formula; space group; theory; remark; average electron effective mass [m_e]
NaKHgTe; F-43m; r2SCAN; -; 0.30
ZrSi3C4; P-4m2, #115; PBEsol; -; 0.49
ZnMn2SnO6; R3, #146; r2SCAN; -; 0.76
CaZrTi2O7; C2, #5; HSE06; -; 2.22
Ca2AlGaTa2O10; C2; WC; -; 0.93
CuAgB2S2Se2; C2; SG4; doubtful; 0.54
ScGa2AlN4; R-3m; PBEsol; -; 0.51
CsRbLi2I4; Imm2, #44; AK13; -; 0.82